[r2SCAN+rVV10] rhombohedral Sb₂Te₃ (0001)/rhombohedral BaSnF₆ (112̄0): work of separation = 0.20 J/m², shortest distance across = 3.13 Å, interface dipole = -0.17 eV
[r2SCAN+rVV10] fcc Cu (111)/tetragonal CdAs₂ (100) (remark: this method failed a lab check: work of separation): work of separation = 1.47 J/m²
[r2SCAN+rVV10] WC-terminated W₂C (110)–Pt (001) interface (remark: this method failed its lab check): work of separation = 4.74 J/m², work of adhesion (at most twice the metal's surface energy) = 4.74 J/m², contact angle = 26 degrees
[r2SCAN+rVV10] Ni(001) on TiO2(001) (anatase structure) (remark: this method failed a lab check: a work of adhesion's change between two substrates): work of separation = 1.86 J/m², work of adhesion (at most twice the metal's surface energy) = 1.86 J/m², contact angle = 111 degrees; vs measured: Ni on TiO2: work of adhesion = 1.76 J/m² (liquid metal, sessile drop)
[r2SCAN+rVV10] hexagonal BN (0001)/hexagonal Na₃Sb (0001): work of separation = 0.25 J/m², shortest distance across = 2.80 Å, interface dipole = -0.35 eV
[r2SCAN+rVV10] orthorhombic YFeO₃ (110)/β-TeO₃ (011̄2): work of separation = 2.45 J/m², shortest distance across = 1.87 Å, interface dipole = -2.69 eV
[r2SCAN+rVV10] hexagonal TaB₂ (101̄1)/cubic Sr₃SnO (110): work of separation = 1.18 J/m², shortest distance across = 2.70 Å, contact potential = 2.61 eV
[r2SCAN+rVV10] cubic CoAl (110)/cubic antiperovskite Ca₃PN (110) (remark: this method failed a lab check: work of separation): work of separation = 1.20 J/m²